Simulation summary

crystal, space group, experimental value, theory, calculated band gap [eV]
CuO2, P21/c, -, r²SCAN+U+rVV10, 0.9
SnSe, Imm2, SnSe (orthorhombic distorted rocksalt): band gap 0.9 eV, HSE06 hybrid DFT, 0.0
BaMoS4, I41/a, -, HSE06 hybrid DFT, 1.7
Na2ZnZrSe4, Cm, -, r²SCAN+rVV10, 0.8